Q: What does r2SCAN give for Ta5NiRu6 (Immm)?
A: The formation energy is -0.36 eV per atom.

Task: estimate the r2SCAN+rVV10 result for LiCaSb (Pnma).
Answer: formation energy -1.11 eV per atom

Q: What does r2SCAN give for Fe2Ni3 (I4/mmm)?
A: The bulk modulus is 200 GPa.

Task: estimate the derived from the RPA on the volume (on r2SCAN's orbitals) result for ordered TiGe0.25Si1.75 (I212121).
Answer: density by the RPA 4.442 g/cm³

Q: What does r2SCAN give for ZnBeSi2N4 (Pc)?
A: The calculated gap's slope with the logarithm of the volume is -8.65 eV, the gap's slope with pressure is 39.2 meV per GPa and the calculated least direct gap's slope with the logarithm of the volume is -7.24 eV.

Q: What does HSE06 give for Rb3ScF6 (Fm-3m)?
A: The calculated least direct gap is 8.30 eV and the calculated band gap with spin-orbit coupling is 8.28 eV.

Task: estimate the r2SCAN result for CsPt2S3 (R-3m).
Answer: energy to give off solid S 0.94 eV per S atom and mass that the first step gives off as S 2.6 %

Q: What does evGW0 give for Sc3Al5O12 (Ia-3d)?
A: The calculated band gap is 7.54 eV.

Task: estimate the r2SCAN result for the (113) surface plane of CrMnB2 (Amm2).
Answer: surface energy 3.10 J/m²

Task: estimate the HSE06 result for brizziite (sodium antimonate).
Answer: calculated least direct gap 4.86 eV
Experimentally, it has a band gap of 3.6 eV (ilmenite).

Task: estimate the r2SCAN result for Ta5N6 (P63/mcm).
Answer: shear modulus 179 GPa and Young's modulus 449 GPa

Task: estimate the r2SCAN result for CaAg2Se2 (P-3m1).
Answer: bulk modulus 57 GPa

Task: estimate the r2SCAN result for PbO (P4/nmm).
Answer: shear modulus 12 GPa and Young's modulus 30 GPa

Q: What does HSE06 give for LiHgAsO4 (I-4)?
A: The calculated least direct gap is 3.76 eV and the calculated band gap with spin-orbit coupling is 3.31 eV.

Task: estimate the r2SCAN result for Hf3Se (Cmcm).
Answer: density 12.76 g/cm³, energy above competing phases 64 meV/atom, cohesive energy 6.04 eV/atom and states at Fermi level 0.547 per eV per atom

Task: estimate the diffusion Monte Carlo on cohesion (with LDA's fixed nodes) result for Ba4MgSi2N6 (Fddd).
Answer: cohesive energy by diffusion Monte Carlo 4.76 eV per atom

Q: What does r2SCAN give for chromium monosulfide (P63/mmc)?
A: The magnetic moment is 0.00 μB per atom.

Task: estimate the derived from ABINIT (r2SCAN) and from the RPA on the volume (on r2SCAN's orbitals) result for Li3Rh2Sn3 (Pn-3m).
Answer: shrinkage by the RPA 2.0 %

Task: estimate the r2SCAN+rVV10 result for Ga2AlAsTe3 (Cm).
Answer: formation energy -0.43 eV per atom

Q: What does r2SCAN give for the (11-22) surface of Ti4VGe3 (P-31m)?
A: The work function is 4.11 eV.

Q: What does r2SCAN+U give for Cu5FeO8 (F-43m)?
A: The volume is 10.1 Å³ per atom.

Task: estimate the r2SCAN result for Zr2Ni2Sn (P4/mbm).
Answer: density 8.14 g/cm³, energy above competing phases 46 meV/atom, cohesive energy 5.38 eV/atom and states at Fermi level 0.46 per eV per atom

Q: What does r2SCAN give for the (11-2) surface plane of FeTa2S6 (Cm) (non-spin-polarized) (remark: may be polar)?
A: The surface energy is 0.66 J/m².

Q: What does r2SCAN give for the (013) surface plane of NdAu3In3 (Pmmn)?
A: The surface energy is 0.83 J/m².